Relaxed structures from a DFT study of the La adatom on Si-terminated ThSi2-type LaSi2(101)

They can include metastable forms and reference structures, such as a clean host or a free molecule. Learned potentials proposed many of the starting structures, and made any amorphous part.

A slab (La41Si96), relaxed in r2SCAN with the first 56 atoms held:
137
Lattice="8.7528 -14.378 0 8.7528 14.378 0 0 0 26" pbc="T T F"
La 8.753 -7.786 6.5
La 2.188 -0.597 6.5
La 6.565 -0.597 6.5
La 10.941 -0.597 6.5
La 15.317 -0.597 6.5
La 4.376 6.592 6.5
La 8.753 6.592 6.5
La 13.129 6.592 6.5
Si 8.753 -12.826 7.187
Si 6.565 -5.637 7.187
Si 10.941 -5.637 7.187
Si 4.376 1.552 7.187
Si 8.753 1.552 7.187
Si 13.129 1.552 7.187
Si 6.565 8.741 7.187
Si 10.941 8.741 7.187
Si 8.753 -10.602 7.898
Si 2.188 -3.413 7.898
Si 6.565 -3.413 7.898
Si 10.941 -3.413 7.898
Si 15.317 -3.413 7.898
Si 4.376 3.776 7.898
Si 8.753 3.776 7.898
Si 13.129 3.776 7.898
Si 6.565 -9.565 8.229
Si 10.941 -9.565 8.229
Si 4.376 -2.375 8.229
Si 8.753 -2.376 8.229
Si 13.129 -2.376 8.229
Si 6.565 4.814 8.229
Si 10.941 4.814 8.229
Si 8.753 12.002 8.229
Si 6.565 -7.34 8.94
Si 10.941 -7.34 8.94
Si 4.376 -0.151 8.94
Si 8.753 -0.151 8.94
Si 13.129 -0.151 8.94
Si 6.565 7.038 8.94
Si 10.941 7.038 8.94
Si 8.753 14.227 8.94
La 4.376 -5.191 9.627
La 8.753 -5.191 9.627
La 13.129 -5.191 9.627
La 2.188 1.998 9.627
La 6.565 1.998 9.627
La 10.941 1.998 9.627
La 15.317 1.998 9.627
La 8.753 9.187 9.627
La 8.753 -9.118 10.669
La 2.188 -1.929 10.669
La 6.565 -1.929 10.669
La 10.941 -1.929 10.669
La 15.317 -1.929 10.669
La 4.376 5.26 10.669
La 8.753 5.26 10.669
La 13.129 5.26 10.669
Si 8.751 -14.087 11.314
Si 6.562 -6.911 11.314
Si 10.941 -6.927 11.306
Si 4.378 0.291 11.314
Si 8.761 0.294 11.312
Si 13.121 0.294 11.312
Si 6.567 7.467 11.314
Si 10.941 7.465 11.32
Si 10.941 -4.698 11.965
Si 8.758 -11.862 12.067
Si 6.546 -4.688 12.05
Si 4.372 2.517 12.068
Si 8.749 2.507 12.083
Si 13.134 2.507 12.083
Si 6.582 9.69 12.05
Si 10.941 9.691 12.059
Si 4.363 -3.689 12.416
Si 8.726 -3.694 12.357
Si 13.156 -3.694 12.356
Si 2.188 3.519 12.433
Si 6.556 3.508 12.422
Si 10.941 3.473 12.447
Si 15.327 3.508 12.422
Si 8.766 10.689 12.416
Si 4.373 -1.46 13.047
Si 8.733 -1.466 13.016
Si 13.148 -1.466 13.017
Si 8.755 12.918 13.048
Si 6.592 -8.647 13.073
Si 10.941 -8.63 13.079
Si 6.538 5.731 13.073
Si 10.941 5.704 13.062
La 2.188 0.689 13.627
La 6.571 0.692 13.648
La 15.311 0.692 13.648
La 4.386 -6.503 13.652
La 8.766 -6.46 13.669
La 13.115 -6.461 13.668
La 10.941 0.674 13.737
La 8.742 7.875 13.653
La 10.94 -3.156 14.554
La 8.785 -10.372 14.932
La 2.188 -3.185 14.915
La 6.517 -3.17 14.872
La 15.362 -3.17 14.873
La 4.346 4.006 14.932
La 8.674 4.026 14.915
La 13.21 4.026 14.916
Si 8.705 -1.143 15.448
Si 13.174 -1.143 15.448
Si 6.6 -8.244 15.519
Si 10.942 -8.21 15.533
Si 4.354 -1.065 15.491
Si 6.532 6.133 15.518
Si 10.943 6.051 15.493
Si 8.773 13.312 15.491
Si 8.728 -13.185 15.948
Si 10.941 -5.885 15.94
Si 4.401 1.194 15.948
Si 10.941 8.332 15.872
Si 6.502 -5.976 15.977
Si 8.793 1.126 15.984
Si 13.088 1.126 15.984
Si 6.629 8.402 15.977
Si 10.939 -0.855 16.609
Si 2.188 2 16.56
Si 8.771 -7.684 16.679
Si 4.315 -5.268 16.716
Si 6.581 -0.471 16.664
Si 15.297 -0.472 16.664
Si 2.186 -0.406 16.677
Si 6.613 1.936 16.654
Si 15.268 1.935 16.655
Si 4.363 6.693 16.678
Si 8.758 6.711 16.657
Si 13.131 6.713 16.657
Si 8.815 9.109 16.719
Si 8.695 -5.303 16.761
Si 13.189 -5.303 16.759
Si 10.94 1.461 17.136
La 10.944 -3.801 18.049
